Calculated properties

Calculations on Mg(BF4)F [C2/c] with DFT-r2SCAN yield a V_zz(Mg) of -3.79 ×10²¹ V/m², a quadrupole asymmetry parameter for magnesium of 0.09, a magnitude of the Mg quadrupole coupling constant of 18.2 MHz, a Mg NQR frequency ν_NQR (highest line) of 5.47 MHz, a V_zz(B) of -0.123 ×10²¹ V/m² and a quadrupole asymmetry parameter for boron of 0.80.

Calculations on K2MgZr2Se6 [C2/m] with r2SCAN+rVV10 yield a V_zz(K) of -1.79 ×10²¹ V/m², a quadrupole asymmetry parameter for potassium of 0.04, a magnitude of the K quadrupole coupling constant of 2.60 MHz, a K NQR frequency ν_NQR (highest line) of 1.30 MHz, a V_zz(Mg) of -0.152 ×10²¹ V/m² and a quadrupole asymmetry parameter for magnesium of 0.30.

With r2SCAN+rVV10, we obtain for CuMo6Se6 [C2/m] a V_zz(Cu) of -4.07 ×10²¹ V/m², a quadrupole asymmetry parameter for copper of 0.92, a magnitude of the Cu quadrupole coupling constant of 21.6 MHz and a Cu NQR frequency ν_NQR (highest line) of 12.3 MHz.

Calculations on Ag2MnSiS4 [I-42m] with DFT-r2SCAN yield a V_zz(Ag) of -5.85 ×10²¹ V/m², a quadrupole asymmetry parameter for silver of 0.00, a V_zz(Mn) of 5.04 ×10²¹ V/m², a quadrupole asymmetry parameter for manganese of 0.00, a magnitude of the Mn quadrupole coupling constant of 40.2 MHz and a Mn NQR frequency ν_NQR (highest line) of 12.1 MHz.

With DFT-r2SCAN, we obtain for Ag6SnBi [Pmm2] a V_zz(Sn) of 1.24 ×10²¹ V/m², a quadrupole asymmetry parameter for tin of 0.21, a V_zz(Bi) of -9.59 ×10²¹ V/m², a quadrupole asymmetry parameter for bismuth of 0.27, a magnitude of the Bi quadrupole coupling constant of 97.8 MHz and a Bi NQR frequency ν_NQR (highest line) of 16.2 MHz.

Calculations on CaHfO3 [R-3] with DFT-r2SCAN yield a V_zz(Ca) of 0.79 ×10²¹ V/m², a quadrupole asymmetry parameter for calcium of 0.00, a magnitude of the Ca quadrupole coupling constant of 0.779 MHz, a Ca NQR frequency ν_NQR (highest line) of 0.167 MHz, a V_zz(Hf) of 9.84 ×10²¹ V/m² and a quadrupole asymmetry parameter for hafnium of 0.00.

Calculations on C4H14F5N2Sc [Ibam] with r2SCAN+rVV10 yield a V_zz(N) of 2.66 ×10²¹ V/m², a quadrupole asymmetry parameter for nitrogen of 0.64, a magnitude of the N quadrupole coupling constant of 1.31 MHz, a N NQR frequency ν_NQR (highest line) of 1.19 MHz, a V_zz(Sc) of 3.35 ×10²¹ V/m² and a quadrupole asymmetry parameter for scandium of 0.03.

Calculations on SrCaRh2Zn [Imm2] with DFT-r2SCAN yield a V_zz(Sr) of -6.38 ×10²¹ V/m², a quadrupole asymmetry parameter for strontium of 0.29, a magnitude of the Sr quadrupole coupling constant of 47.1 MHz, a Sr NQR frequency ν_NQR (highest line) of 7.79 MHz, a V_zz(Ca) of -2.85 ×10²¹ V/m² and a quadrupole asymmetry parameter for calcium of 0.76.

With r2SCAN+rVV10, we obtain for RbTlTcBr6 [C2/c] a V_zz(Tc) of -0.40 ×10²¹ V/m², a quadrupole asymmetry parameter for technetium of 0.20, a magnitude of the Tc quadrupole coupling constant of 1.24 MHz and a Tc NQR frequency ν_NQR (highest line) of 0.206 MHz.

Calculations on Ag4Au3Sn2 [C2/m] with DFT-r2SCAN yield a V_zz(Sn) of -7.39 ×10²¹ V/m² and a quadrupole asymmetry parameter for tin of 0.78.

With r2SCAN+U, we obtain for Cs2NaCrO4 [P21] a V_zz(Na) of 0.51 ×10²¹ V/m², a quadrupole asymmetry parameter for sodium of 0.10, a magnitude of the Na quadrupole coupling constant of 1.28 MHz, a Na NQR frequency ν_NQR (highest line) of 0.643 MHz, a V_zz(Cr) of 9.30 ×10²¹ V/m² and a quadrupole asymmetry parameter for chromium of 0.34.

Calculations on Na3Ce2YS6 [C2/m] with DFT-r2SCAN yield a V_zz(Y) of 1.37 ×10²¹ V/m² and a quadrupole asymmetry parameter for yttrium of 0.25.

Calculations on BaCaCuGa [R3m] with r2SCAN+rVV10 yield a V_zz(Ga) of 6.19 ×10²¹ V/m², a quadrupole asymmetry parameter for gallium of 0.00, a magnitude of the Ga quadrupole coupling constant of 25.6 MHz and a Ga NQR frequency ν_NQR (highest line) of 12.8 MHz.

With DFT-r2SCAN, we obtain for YPtCrO6 [P-31c] a V_zz(O) of 9.09 ×10²¹ V/m², a quadrupole asymmetry parameter for oxygen of 0.74, a magnitude of the O quadrupole coupling constant of 5.63 MHz and an O NQR frequency ν_NQR (highest line) of 1.56 MHz.

Calculations on Na3Pb2NpSe6 [C2/m] with r2SCAN+rVV10 yield a V_zz(Pb) of 0.96 ×10²¹ V/m² and a quadrupole asymmetry parameter for lead of 0.25.

Calculations on BaMgS2 [P4/nmm] with r2SCAN+rVV10 yield a V_zz(Ba) of 0.95 ×10²¹ V/m², a quadrupole asymmetry parameter for barium of 0.00, a magnitude of the Ba quadrupole coupling constant of 5.43 MHz, a Ba NQR frequency ν_NQR (highest line) of 2.72 MHz, a V_zz(Mg) of 0.029 ×10²¹ V/m² and a quadrupole asymmetry parameter for magnesium of 0.00.